TiN(001)/a-ZrO$_2$/TiN(001) stack with 5.2 additional O atoms per nm², at interface 2 by HSE (remark: one small model of the interface; this method failed its lab check) -> electron injection barrier from the gate Fermi level into the oxide conduction band 1.95 eV
clean Mo(110) surface, reaction MoCl5 → MoCl4* + Cl* at a full inhibitor layer of diethyl sulfide (bound by Et2S → C2H5S* + C2H5*; 2.6 per nm²), less one molecule per cell,, 1.54 nm² periodic slab, gas held at 10 Pa by transition-state theory on rev-vdW-DF2//r2SCAN+rVV10 (remark: not checked against measurements; an unconfirmed saddle; the inhibitors move aside, over an unknown barrier; the reference layer relaxed to a lower form; with estimated vibrations) -> Arrhenius activation energy of the reaction from the adsorbed state at 400 °C 0.31 eV, log10[k(400 °C)/s⁻¹] for the adsorbed precursor state reacting 10.9, log10(forward TOF / s⁻¹) at 400 °C, without the back reaction 4.1
amorphous InGaZnO_x (In/Ga/Zn molar ratio 1/1/4), In atom (neighbours O at 2.11, 2.18, 2.18, 2.23, 2.25 and 2.35 Å; nearest metal Zn at 3.03 Å; 4.49 Å from the defect) at an O vacancy (charge +1; the missing O was bonded to 4 Zn; nearest metals Zn at 1.8 Å, Zn at 1.9 Å, Zn at 2.0 Å, Zn at 2.3 Å and Ga at 3.5 Å) by LAK on r2SCAN geometries (remark: not checked against measurements; a learned potential made the glass; the isotropic part lacks core polarization; this form is never the stable one in HSE06) -> ¹¹⁵In hyperfine tensor average (A$_{xx}$ + A$_{yy}$ + A$_{zz}$)/3 21.6 MHz, principal value of A(¹¹⁵In) with the smallest magnitude 21.1 MHz, intermediate-magnitude principal value of the ¹¹⁵In hyperfine tensor 21.2 MHz, ¹¹⁵In A-tensor principal value (largest by absolute value) 22.4 MHz
LaPdHg in P-62m, r2SCAN structure by LAK + Boltzmann transport with a constant mean free path (remark: the same calculation in r2SCAN missed its lab check) -> ordinary R$_H$ (B ∥ a, B → 0, 295 K) -0.263 ×10⁻¹⁰ m³/C, low-field ordinary Hall coefficient R$_H$ at 295 K for B ∥ c -0.750 ×10⁻¹⁰ m³/C, ordinary Hall effect (OHE) coefficient averaged over orientations at 295 K (weak field, negative for electrons) -0.426 ×10⁻¹⁰ m³/C
amorphous InGaZnO_x (In/Ga/Zn molar ratio 2/1/2), O atom (bonded to 2 In and 1 Zn; to 3 In and 1 Zn without the defect; 2.79 Å from the defect) at an O vacancy (charge 0; the missing O was bonded to 3 In and 1 Ga; nearest metals Ga at 1.8 Å, In at 2.0 Å, In at 2.4 Å, In at 2.5 Å and Ga at 3.5 Å) by LAK on r2SCAN geometries (remark: such values missed their lab check; a learned potential made the glass) -> C_Q(¹⁷O) 3.74 MHz
amorphous ternary oxide containing indium and gallium in a mole ratio of 1 to 1, metal with a share of the trapped electrons at an O vacancy (charge 0) by HSE06 ΔSCF on r2SCAN geometries (remark: not checked against measurements; a learned potential made the glass; some sites may ionize in a larger cell; some sites aren't minima in HSE06; some sites include a lasting rearrangement of the glass) -> mean shift in In 3d core-electron binding energy (ΔCEBE) across 17 sites where the atom is indium, measured from that element's average in the defect-free film -0.37 eV, ΔE$_B$(In 3d) relative to the In average in the defect-free film (minimum of 17 In sites) -0.96 eV, shift in In 3d core-electron binding energy (ΔCEBE) from the In average of the film without defects, maximum of 17 indium sites 0.18 eV, 1σ scatter in ΔE$_B$(In 3d) over 17 sites where the atom is In 0.29 eV, mean In 3d binding energy of the 12 sites bound to 4 O minus that of all In atoms in the defect-free film -0.35 eV, mean In 3d binding energy of the 3 sites bound to 5 O minus that of all In atoms in the defect-free film -0.54 eV
reduced-density amorphous InGaZnO$_4$ (ρ = 4.75 g cm⁻³), O atom (neighbours Zn at 1.98 Å (which has 4 O), In at 2.05 Å (5 O), In at 2.05 Å (2 O); 3.23 Å from the defect) at an O vacancy holding one H (charge 0; as H on metal; the missing O was bonded to 2 In and 1 Ga; nearest metals Ga at 1.8 Å, In at 2.0 Å, In at 3.0 Å, Zn at 3.1 Å and In at 3.8 Å) by r²SCAN (remark: a learned potential made the glass; this form is never the stable one in HSE06) -> s-projected atomic spin population (PAW sphere) 0.006 electrons, p-electron spin moment of the atom within its PAW sphere 0.101 electrons
α-aluminum oxide, missing O atom adjacent to a Ga atom occupying an Al lattice site (VO–GaAl), charge +2, atom: O with 1 Ga at 1.89 Å and 3 Al at 1.90 to 2.00 Å, 1.9 Å from the defect by PBEsol ΔSCF on r2SCAN geometries (remark: such values missed their lab check) -> O 1s BE shift vs. pristine crystal 1.08 eV
gas-phase ion-pair formation e⁻ + Al(iBu)Cl2 → AlCl2⁻ + iBu⁺ (rearranged) + e⁻ by B2GP-PLYP-D3(BJ)//ωB97X-D3(BJ) (remark: not checked against measurements) -> thermochemical threshold E$_{th}$(0 K) 7.58 eV
bare Ru(0001) surface, ordered monolayer of the phosphonic acid C6H7O3P (R-PO(OH)2 → RPO3* + H2, R = phenyl), 3.97 molecules per square nanometre, with 2 in the computational cell by optB88-vdW on rev-vdW-DF2 geometries (remark: not checked against measurements; noisy by about 0.05 eV) -> substrate work function before coating 5.32 eV
Ruddlesden-Popper Sr2TiO4 with 1 La for Sr and 1 Sc for Ti in 4 formula units, lowest arrangement found, stress-free, space group P1, the ideal Ruddlesden-Popper cell's axes a ≤ b by GGA-PBEsol (remark: not checked against measurements) -> unit cell parameter a 3.909 Å, b lattice parameter 3.915 Å, lattice parameter c 12.515 Å, V/f.u. 95.74 Å³, mean interoctahedral B–X–B bond angle 173.0 °, largest departure of a unit-cell angle from 90° 0.2 °
K atom adsorbed on the surface of a freestanding 1T-PtS$_2$ monolayer by dielectric-dependent range-separated hybrid r2SCAN (remark: such values missed their lab check) -> charge-state transition level (+/0) referenced to the VBM 2.21 eV, charge-state transition level (+/0) under the CBM 0.95 eV, ε(+1/0) vs. vacuum -5.06 eV